Q: What does r2SCAN+rVV10 give for K₃PrNd₂S₆ in No. 12?
A: The me*[010] is 0.51 m_e, the electron effective mass along the a axis is 0.51 m_e and the electron effective mass perpendicular to the ab plane is 0.72 m_e.

Q: What does r2SCAN+U give for Li2VOF4 in Cc?
A: The electron effective mass along the a axis is 1.0 m_e.

Q: What does r2SCAN+rVV10 give for Rb₂OsCl₄F₂ in No. 139?
A: The ab-plane effective electron mass is 30 m_e.

Task: estimate the r2SCAN+rVV10 result for Cs4Pr3DyS8 in R-3m.
Answer: ab-plane effective electron mass 0.52 m_e and me* along c 0.65 m_e

Q: What does r2SCAN+U give for Hg2CrPaO6 in R-3?
A: The ab-plane effective electron mass is 0.56 m_e and the me* along c is 0.89 m_e.

Q: What does DFT (r2SCAN) give for Fr₂Cu₃SnF₁₂ in No. 166?
A: The ab-plane effective electron mass is 2.5 m_e.

Task: estimate the DFT (r2SCAN) result for RaLa2FeS5 in I4/mcm.
Answer: ab-plane effective electron mass 7.8 m_e and me* along c 3.7 m_e

Q: What does r2SCAN+U+rVV10 give for TlCoMnCl₆ in No. 1?
A: The electron effective mass at 4° from [111] is 0.87 m_e, the electron effective mass at 15° from [11̄0] is 5.4 m_e and the electron effective mass at 16° from [111̄] is 8.2 m_e.

Task: estimate the r2SCAN+rVV10 result for Ba₄GeAs₄ in No. 137.
Answer: ab-plane effective electron mass 0.53 m_e and me* along c 1.0 m_e

Task: estimate the DFT (r2SCAN) result for K4(H3PO4)(HSO4)2(SO4) in P1.
Answer: electron effective mass at 22° from [011̄] 0.53 m_e, electron effective mass at 23° from [11̄1̄] 0.56 m_e and electron effective mass at 22° from [101] 0.58 m_e

Q: What does r2SCAN+rVV10 give for MgGaAlTe₃Se in No. 1?
A: The effective electron mass at 16° to the ab-plane normal is 0.35 m_e, the electron mass 18° off the a-axis is 0.42 m_e and the electron effective mass at 16° from [011̄] is 0.47 m_e.

Task: estimate the r2SCAN+U+rVV10 result for CrSn₂F₆ in No. 15.
Answer: me* at 19° from the (100) plane normal 1.6 m_e, me* at 19° from c 3.5 m_e and me*[010] 5.9 m_e

Q: What does DFT (r2SCAN) give for BiMgO(PO₄) in No. 14?
A: The me*[010] is 0.83 m_e, the electron effective mass at 22° from [101] is 1.5 m_e and the effective electron mass m*e (∥ [101̄]) is 3.4 m_e.

Q: What does DFT (r2SCAN) give for Cs₂PdH₄F₁₀ in No. 14?
A: The me* along c is 3.3 m_e and the me*[010] is 4.8 m_e.

Q: What does r2SCAN+rVV10 give for PrNpO₂I₂ in No. 99?
A: The ab-plane effective electron mass is 8.0 m_e and the me* along c is 22 m_e.

Q: What does r2SCAN+rVV10 give for Cs₂Ag₂ZrS₄ in No. 21?
A: The electron effective mass along the a axis is 0.49 m_e, the me*[010] is 0.69 m_e and the me* along c is 0.70 m_e.